Calculated properties

* MgCdSTe in R3m, Mn$_{Cd}$ defect (next to 1 S and 3 Te), 1 in 8: DFT (r2SCAN) net spin moment of the cell 5 μB, largest spin moment on one atom 4.311 μB
* ZrNb$_2$MoS$_8$ in P3m1, Bi$_{Nb}$ defect (site 1 of 2), 1 in 6: rVV10 (remark: doubtful) net spin moment of the cell 1.62 μB
* HfZr$_3$S$_6$Se$_2$ in P2/m, Ta$_{Zr}$ defect (site 3 of 3), 1 in 6: rVV10 (remark: doubtful: the moment doesn't fit the electron count, so bands are partly filled on this k-mesh) net spin moment of the cell 0.539 μB, largest spin moment on one atom 0.201 μB
* alpha-GeS, vanadium-for-Ge substitution, 1 in 16: r2SCAN+rVV10 net spin moment of the cell 3 μB, largest spin moment on one atom 2.461 μB
* ordered CdS$_{0.5}$Se$_{0.5}$ in P$\bar{4}$m2, P$_{Se}$ defect, 1 in 8: DFT (r2SCAN) (remark: doubtful) net spin moment of the cell 0.333 μB, largest spin moment on one atom 0.125 μB
* YScN$_2$ in P$\bar{3}$m1, v$_{Y}$ (q = 0) defect (site 1 of 2), 48-atom cell: DFT (PBEsol) (remark: doubtful: the moment doesn't fit the electron count, so bands are partly filled on this k-mesh) net spin moment of the cell 1.126 μB, largest spin moment on one atom 0.168 μB
* Na3NbSe4 in I-43m, neutral Nb-on-Na antisite, 32-atom cell: r2SCAN+D3(BJ) net spin moment of the cell 2 μB, largest spin moment on one atom 1.204 μB
* Zn2SnSi2O8 in C2/m, neutral Si vacancy, 26-atom cell: DFT (PBEsol) (remark: doubtful: the moment doesn't fit the electron count, so bands are partly filled on this k-mesh) net spin moment of the cell 3.5 μB, largest spin moment on one atom 0.707 μB